{"formula": "YMnB", "sg": "P4/nmm", "xc": "DFT-r2SCAN", "volumetric mass density [g cm⁻³]": 5.11, "ΔE vs. competing phases [meV per atom]": 50, "atomisation energy per atom [eV per atom]": 4.83, "N(EF) [per eV per atom]": 0.53}
{"formula": "Cu2ZnSnSe2S2", "sg": "Fmm2", "xc": "DFT-r2SCAN", "volumetric mass density [g cm⁻³]": 5.17, "ΔE vs. competing phases [meV per atom]": 21, "atomisation energy per atom [eV per atom]": 3.45}
{"formula": "MgZnSi2Sb4", "sg": "I-4", "xc": "DFT-r2SCAN", "volumetric mass density [g cm⁻³]": 4.56, "ΔE vs. competing phases [meV per atom]": 85, "atomisation energy per atom [eV per atom]": 2.89}
{"formula": "Cu1 S8 Zr4", "sg": "#216", "xc": "DFT-r2SCAN", "volumetric mass density [g cm⁻³]": 4.02, "ΔE vs. competing phases [meV per atom]": -4, "atomisation energy per atom [eV per atom]": 5.53, "N(EF) [per eV per atom]": 0.28}
{"formula": "Bi2InO6", "sg": "P321", "xc": "r2SCAN+rVV10", "volumetric mass density [g cm⁻³]": 8.53, "ΔE vs. competing phases [meV per atom]": 66, "atomisation energy per atom [eV per atom]": 4.01, "N(EF) [per eV per atom]": 0.20}
{"formula": "O24 Sc7 V9", "sg": "#1", "xc": "r2SCAN+U", "volumetric mass density [g cm⁻³]": 4.35, "ΔE vs. competing phases [meV per atom]": 13}
{"formula": "Ti4ON", "sg": "I41md", "xc": "DFT-r2SCAN", "volumetric mass density [g cm⁻³]": 5.01, "ΔE vs. competing phases [meV per atom]": 23, "atomisation energy per atom [eV per atom]": 6.09, "N(EF) [per eV per atom]": 0.44}
{"formula": "B2 Cl1 La1 O4", "sg": "#2", "xc": "DFT-r2SCAN", "volumetric mass density [g cm⁻³]": 3.98, "ΔE vs. competing phases [meV per atom]": -4, "atomisation energy per atom [eV per atom]": 6.58}
{"formula": "Cr2SiO4 (chromium(II) orthosilicate)", "sg": "#70", "xc": "DFT-r2SCAN", "volumetric mass density [g cm⁻³]": 4.27, "ΔE vs. competing phases [meV per atom]": 113, "atomisation energy per atom [eV per atom]": 5.63}
{"formula": "Ca1 Rh48 W15", "sg": "#42", "xc": "DFT-PBEsol", "volumetric mass density [g cm⁻³]": 14.41, "ΔE vs. competing phases [meV per atom]": 8, "N(EF) [per eV per atom]": 0.71}
{"formula": "Al1 Ga10 Hf3 Zn2", "sg": "#5", "case": "no spin", "xc": "r2SCAN+rVV10", "volumetric mass density [g cm⁻³]": 8.69, "atomisation energy per atom [eV per atom]": 3.88, "N(EF) [per eV per atom]": 0.252}
{"formula": "Li2Se2 (lithium diselenide)", "sg": "#2", "xc": "DFT-r2SCAN", "volumetric mass density [g cm⁻³]": 3.38, "ΔE vs. competing phases [meV per atom]": 50}
{"formula": "Ca3AuN", "sg": "Pm-3m", "xc": "r2SCAN+rVV10", "volumetric mass density [g cm⁻³]": 5.02, "ΔE vs. competing phases [meV per atom]": 31, "atomisation energy per atom [eV per atom]": 3.90, "N(EF) [per eV per atom]": 0.48}
{"formula": "GeO2", "sg": "Ibam", "xc": "DFT-r2SCAN", "volumetric mass density [g cm⁻³]": 3.74, "ΔE vs. competing phases [meV per atom]": 84, "atomisation energy per atom [eV per atom]": 4.92, "experiment": "GeO2 (phase not stated): cohesive energy 5.01 eV per atom (heats of formation); GeO2 (tetragonal, P42/mnm): density 6.3 g/cm³"}
{"formula": "SnTe5", "sg": "P-3m1", "xc": "r2SCAN+rVV10", "volumetric mass density [g cm⁻³]": 6.68, "ΔE vs. competing phases [meV per atom]": 66, "atomisation energy per atom [eV per atom]": 2.70, "N(EF) [per eV per atom]": 0.56}
{"formula": "C1 Fe2 Ge2 Zr2", "sg": "#12", "xc": "DFT-r2SCAN", "volumetric mass density [g cm⁻³]": 7.27, "ΔE vs. competing phases [meV per atom]": 45, "atomisation energy per atom [eV per atom]": 5.68, "N(EF) [per eV per atom]": 0.26}